{"formula": "O-precovered Ru(0001) (0.25 ML, hcp sites, 2×2)", "case": "C atom (bonded to 3 H and N; 1.9 Å above the adsorbate-free surface's top heavy atom; one of 7 alike) of intact adsorbed Sn(NMe2)4, coverage 0.99 × 10¹⁴ cm⁻²", "xc": "r2SCAN+rVV10", "remark": "at best metastable, as a reacted form is lower; a bond of the surface opens", "length of the shortest carbon–hydrogen bond [angstrom]": 1.09, "longest C–H bond [angstrom]": 1.10, "C-N bond distance [angstrom]": 1.46}
{"formula": "(101) face of alpha-cristobalite SiO2 carrying 4.9 hydroxyls per square nanometre as single silanols", "case": "C atom (in C6H19GaN3; bonded to 3 H and N; C-N 1.44 Å; one of 4 alike) of reacted Ga(NMe2)3 (turned into C6H19GaN3 (with H from the slab, on O)), coverage 0.61 × 10¹⁴ cm⁻²", "xc": "r2SCAN+rVV10", "remark": "other products may be lower", "length of the shortest carbon–hydrogen bond [angstrom]": 1.09, "longest C–H bond [angstrom]": 1.10, "height relative to the topmost heavy atom of the surface before adsorption [angstrom]": 3.8}
{"formula": "amorphous HfO2 with 6.7 OH per nm²", "case": "C atom (bonded to 3 H and N; one of 8 alike) of intact adsorbed Zr(NMe2)4, coverage 0.84 per nm²", "xc": "r2SCAN+rVV10", "remark": "one small patch, and a learned potential made the glass; at best metastable, as a reacted form is lower; a bond of the surface opens", "length of the shortest carbon–hydrogen bond [angstrom]": 1.09, "longest C–H bond [angstrom]": 1.10, "C-N bond distance [angstrom]": 1.45, "height relative to the topmost heavy atom of the surface before adsorption [angstrom]": 4.1}